First-principles data

Crystal  Functional  Remark  Thermochemical threshold energy at 0 K [eV]
gas-phase EI fragmentation pathway Mo(CO)₂(PH₃) + e⁻ → [Mo(CO)₂]⁺ + PH₃ + 2e⁻  PBE0-D3(BJ)//ωB97X-D3(BJ)  not checked against measurements  9.03
ReO₂H + O⁺ + 2e⁻ channel in the electron ionization of gas-phase ReO₃H  PBE0-D3(BJ)//ωB97X-D3(BJ)  not checked against measurements; a ground state's spin is unsure  20.39
gas-phase ion-pair formation e⁻ + InCl(NMe2)2 → InCl(NMe2)⁺ (as loosely held pieces) + NMe2⁻ + e⁻  r²SCAN-D4//ωB97X-D3(BJ)  not checked against measurements  7.03
the gas-phase dissociative electron attachment e⁻ + AlH2(OiPr) → AlH(OiPr)⁻ + H  CCSD(T)//ωB97X-D3(BJ)  not checked against measurements  2.37